DFT results

When a Pca2_1 Hf0.5Zr0.5O2 (011) slab in vacuum (8 cation layers) (polar axis c, Hf and Zr in alternate planes, bare, faces named by its polarization as cut) is calculated with r2SCAN+rVV10 (remark: not checked against measurements; the film left that phase as it relaxed, and what it became depends on the search), the distance between cation planes 7 and 8, counting from the positively polarised side is 1.130 angstrom.